Simulation summary

With PBEsol on r2SCAN geometries, we obtain for Os on Ru's site at the coherent twin boundary on (10-11) in Ru in P63/mmc (remark: not checked against measurements) a ΔE_seg (smaller-volume site in the fault plane, negative = segregation favored) of 0.030 eV.
Calculations on Zr substituting for Pt at the unstable stacking fault for 1/6[11-2] slip on (111) in Pt in Fm-3m, no. 225 with RPBE on r2SCAN geometries (remark: not checked against measurements) yield an E_seg at the site nearest the fault plane, negative for binding of -0.119 eV and a ΔE_seg (most favorable site near the fault, negative = segregation favored) of -0.133 eV.
Calculations on C substituting for B at the (111) coherent twin boundary in BAs in F-43m, no. 216 (a rotation twin, charge +1) with r2SCAN (VASP) (remark: not checked against measurements; uncertain by about 0.005 eV from the potential step across the fault) yield a dopant segregation energy at the site closest to the fault plane, taken from the side of the polar fault with the lower dopant energy, negative values meaning segregation is favored of 0.009 eV.
With PBEsol on r2SCAN geometries, we obtain for Li on Re's site at the I2 stacking fault on (0001) in Re in P63/mmc (remark: not checked against measurements) an E_seg at the site nearest the fault plane, negative for binding of 0.004 eV and a ΔE_seg (most favorable site near the fault, negative = segregation favored) of -0.046 eV.
With PBEsol on rescaled r2SCAN geometries (VASP), we obtain for Cu_Ag at the (111) intrinsic stacking fault in Ag in Fm-3m, no. 225 (remark: not checked against measurements) an E_seg at the site nearest the fault plane, negative for binding of 0.006 eV and a ΔE_seg (most favorable site near the fault, negative = segregation favored) of 0.000 eV.
Calculations on Rh in place of one Ta atom 0.6 Å below the N-terminated ε-TaN(10-11) surface with BEEF-vdW on rescaled rev-vdW-DF2 geometries (remark: the same calculation in rev-vdW-DF2 missed its lab check on pure metals; reference state: metastable, as a structure with a displaced host atom lies lower) yield an E_segr from a like site at 3.7 Å depth to this site (negative if exothermic) of -2.80 eV.
Calculations on W substituting for Ti at the unstable stacking fault for 1/3[-12-10] slip on (10-10) in Ti in P6₃/mmc, no. 194 with r2SCAN meta-GGA (remark: not checked against measurements; this method probably overstates the magnetism) yield an E_seg at the site nearest the fault plane, negative for binding of -0.358 eV.
With r2SCAN meta-GGA, we obtain for substitutional Ga on the Hf site at the coherent (111) twin boundary with the mirror plane on the cation layer in HfN in Fm-3m, no. 225 (remark: not checked against measurements) an E_seg at the site nearest the fault plane, negative for binding of 0.745 eV, a ΔE_seg (most favorable site near the fault, negative = segregation favored) of -0.080 eV and a change in fault energy per 1% of sites, estimated for a dilute random solid solution of 8.5 mJ/m².
With PBEsol on rescaled r2SCAN geometries (VASP), we obtain for H interstitial at the (111) CTB in Au in Fm-3m, no. 225 (remark: not checked against measurements) an E_seg at the most favorable fault site, negative for attraction to the fault of -0.039 eV.
Calculations on Mg substituting for one Si atom in the top layer of Si/Ti-terminated Ti₅Si₃(0001) (Mg relaxes off the site) with BEEF-vdW on rescaled rev-vdW-DF2 geometries (remark: the same calculation in rev-vdW-DF2 missed its lab check on pure metals; not fully relaxed; reference state: run without spin, though it may be magnetic) yield an E_segr from a like site at 5.1 Å depth to this site (negative if exothermic) of -1.62 eV.
With PBEsol on rescaled r2SCAN geometries (VASP), we obtain for lithium interstitial at an intrinsic-type stacking fault with (111) fault plane in AlP in F-43m, no. 216 (charge +1) (remark: not checked against measurements; uncertain by about 0.005 eV from the potential step across the fault) a minimum segregation energy over sites in the planar fault, for the side of the polar fault on which the defect has the lower energy, negative if bound to the fault of 0.058 eV and a minimum segregation energy over sites near the planar fault, for the side of the polar fault on which the defect has the lower energy, negative if bound to the fault of -0.001 eV.
With RPBE on rescaled rev-vdW-DF2 geometries, we obtain for Ru in place of one Al atom 2.1 Å below the Al/Ru-terminated RuAl(110) surface (remark: the same calculation in rev-vdW-DF2 missed its lab check on pure metals; magnetic, but relaxed without spin; reference state: magnetic, but relaxed without spin) an E_segr from a like site at 4.2 Å depth to this site (negative if exothermic) of 0.00 eV.